orthorhombic Li3ClI2 (Imm2, No. 44) was studied in r²SCAN (remark: doubtful), where its mean electron mass equals 0.42 electron masses.
Within HSE, CrB3 (R-3m) (on the lattice of VB3) is found to have a theoretical band gap of 0.00 eV.